r2SCAN gives Y₆CrGe [Amm2, No. 38] a magnetic moment per atom of 0.00 μB per atom.
HSE06 predicts that PdTi₃O₈ [Pmmm, No. 47] has a magnetic moment per atom of 0.00 μB per atom.
r2SCAN gives ZrSnGe [P4/mmm, No. 123] a magnetic moment per atom of 0.00 μB per atom.
r2SCAN gives W3GeSi5 [P-4m2] a magnetic moment per atom of 0.00 μB per atom.
As measured, CrTe (P63/mmc) has a saturation moment per atom of 1.2 μB. r2SCAN predicts that NaCl-type chromium(II) telluride has a magnetic moment per atom of 2.00 μB per atom.
r²SCAN+rVV10 predicts that Cu₂HgBe₂O₆ [P1, No. 1] has a magnetic moment per atom of 0.00 μB per atom.
r2SCAN gives LaMoGa [Pmma, No. 51] (remark: the magnetic order is undecided) a magnetic moment per atom of 0.03 μB per atom.
r2SCAN gives TaFe₃ [Cmcm, No. 63] a magnetic moment per atom of 1.41 μB per atom.
r2SCAN gives h-dysprosium ferrite (remark: 4f moments left out) a magnetic moment per atom of 0.00 μB per atom.
r2SCAN predicts that AlNb₃O₆ [P6₃/mcm, No. 193] has a magnetic moment per atom of 0.00 μB per atom.
r²SCAN+rVV10 predicts that AgNbSiS₄ [R-3m, No. 166] has a magnetic moment per atom of 0.00 μB per atom.
PBEsol predicts that MgW2MoN6 [R3m] has a magnetic moment per atom of 0.00 μB per atom.